Formula & Space group & System & Method & Remark & Defect formation enthalpy ΔH$_{f}$ [eV] \\
\hline
NNiOSc & Pmmm, No. 47 & neutral vacancy on the O sublattice (VO), 32-atom supercell, referenced to the pure elements & DFT-HSE06 & doubtful: it includes the strain energy of another functional's geometry & 4.48 \\
AlAs$_{6}$Ga$_{6}$Sb & R3m, No. 160 & neutral vacancy on the Ga sublattice (VGa) (site 6 of 6), 42-atom supercell, referenced to the pure elements & DFT-PBEsol & - & 1.97 \\
cadmium hexafluorozirconate & Fm$\bar{3}$m, No. 225 & neutral F self-interstitial ($\mathrm{F_{i}}$), 32-atom supercell, referenced to the pure elements & DFT (LDA) & doubtful: it includes the strain energy of another functional's geometry & 1.22 \\
NaBeAs & P63/mmc & neutral As vacancy, 54-atom cell, from the pure elements & vdW-DF2 & doubtful: it includes the strain energy of another functional's geometry & 4.57 \\
AgCuZn2 & I-4m2 & neutral Cu-on-Ag antisite, 36-atom cell, from the pure elements & PET-OMat-S (machine-learned potential) & - & -0.10 \\
Mg$_{3}$Pd$_{2}$RhY$_{3}$ & P31m, No. 157 & neutral B interstitial defect ($\mathrm{B_{i}}$), 27-atom supercell, referenced to the pure elements & DFT-PBEsol & - & 1.16 \\
ordered Sc$_{0.5}$In$_{0.5}$N & C2/c, No. 15 & neutral Li interstitial defect ($\mathrm{Li_{i}}$), 32-atom supercell, referenced to the pure elements & DFT-PBEsol & - & 2.95 \\
In$_{3}$Pt$_{12}$Rh & P4/mmm, No. 123 & neutral vacancy on the Pt sublattice (VPt) (site 3 of 5), 32-atom supercell, referenced to the pure elements & PET-MAD-S 1.6 (machine-learned potential) & - & 1.05 \\